Computed values

Task: estimate the r2SCAN meta-GGA result for orthorhombic Mg₂LiNaF₆ (space group No. 38).
Answer: enthalpy of formation -3.47 eV atom⁻¹

Task: estimate the DFT (PBE) result for ZrNb2CN2 (space group I4/mmm) (remark: doubtful: it includes the strain energy of another functional's geometry).
Answer: enthalpy of formation -1.15 eV atom⁻¹

Task: estimate the RPBE result for rhombohedral Cd₂SiGeO₆ (space group No. 148) (remark: doubtful: it includes the strain energy of another functional's geometry).
Answer: enthalpy of formation -1.33 eV atom⁻¹

Task: estimate the rev-vdW-DF2 result for HfTaSe4 (space group P2/m).
Answer: enthalpy of formation -1.10 eV atom⁻¹

Task: estimate the DFT-LDA result for monoclinic BiLiCl₄ (space group No. 12).
Answer: enthalpy of formation -1.51 eV atom⁻¹

Q: What does DFT-LDA give for tetragonal HgAg₂SiTe₄ (space group No. 121)?
A: The enthalpy of formation is -0.06 eV atom⁻¹.

Task: estimate the PBE+D3(BJ) result for orthorhombic ZnCdMgO₃ (space group No. 36).
Answer: enthalpy of formation -1.73 eV atom⁻¹

Task: estimate the r2SCAN meta-GGA result for orthorhombic WNb₂TaO₈ (space group No. 35) (remark: doubtful: it includes the strain energy of another functional's geometry).
Answer: enthalpy of formation -2.58 eV atom⁻¹

Task: estimate the DFT (PBE) result for hexagonal Co₇Fe (space group No. 187) (remark: doubtful: it includes the strain energy of another functional's geometry).
Answer: enthalpy of formation 0.03 eV atom⁻¹

Task: estimate the PET-OMat-S (machine-learned potential) result for Sc4Au4Sn3Ge (space group P-43m).
Answer: enthalpy of formation -0.75 eV atom⁻¹

Q: What does PET-OMAD-S (machine-learned potential) give for tetragonal GaInCdSe₄ (space group No. 82)?
A: The enthalpy of formation is -0.56 eV atom⁻¹.

Task: estimate the DFT (PBEsol) result for YSc4Al2N7 (space group Cm).
Answer: enthalpy of formation -1.74 eV atom⁻¹

Q: What does DFT (PBEsol) give for ZnCdSeTe (space group Cm)?
A: The enthalpy of formation is -0.46 eV atom⁻¹.

Q: What does DFT (PBEsol) give for tetragonal LaGe₂TaO₈ (space group No. 119)?
A: The enthalpy of formation is -2.34 eV atom⁻¹.

Task: estimate the DFT (PBE) result for cubic InZr₃N₄ (space group No. 221).
Answer: enthalpy of formation -1.09 eV atom⁻¹

Q: What does rev-vdW-DF2 give for hexagonal titanium(II) selenide (TiSe) (space group No. 194) (remark: doubtful: it includes the strain energy of another functional's geometry)?
A: The enthalpy of formation is -1.15 eV atom⁻¹.
In the lab, TiSe (phase not stated) shows a formation enthalpy of -222 kJ/mol (298.15 K, provisional value, uncertainty 42 kJ/mol, phase homogeneity range uncertain, calorimetry).